LiCuZnTe2 (space group P-4m2) by HSEsol -> calculated energy band gap 1.7 eV
AsS3 (space group C2) by r²SCAN+rVV10 -> net magnetic moment μ 0.0 Bohr magnetons per atom
RbBF4 (space group P4/n) by hybrid DFT (HSE06) -> calculated energy band gap 10.4 eV
La2NiTcO6 (space group P21/c) by r²SCAN+U -> theoretical density 7.04 g/cc, E<sub>compound</sub> − E<sub>competing</sub> phases -43 meV atom⁻¹
antifluorite ORb<sub>2</sub> by DFT (r2SCAN) -> bulk modulus B 28 GPa
EuRb<sub>8</sub>Te<sub>5</sub> (space group I-4) by DFT (PBE) -> net magnetic moment μ 0.5 Bohr magnetons per atom
Ba<sub>2</sub>Br<sub>2</sub>O<sub>4</sub>Pd<sub>3</sub> (space group I4/mmm) by hybrid DFT (HSE06) -> calculated energy band gap 0.2 eV
CsBaBr3 (space group R3c) by HSEsol -> cell volume per atom 46 Å3/atom